First-principles data

- monoclinic ZnMg$_{3}$S$_{2}$Te$_{2}$ in C2, monoclinic: PBEsol+D3(BJ)+U (remark: doubtful: it includes the strain energy of another functional's geometry) Mg$_{2}$STe–Zn$_{2}$STe mixing energy (I-42d endmembers as reference) 9.226 meV per atom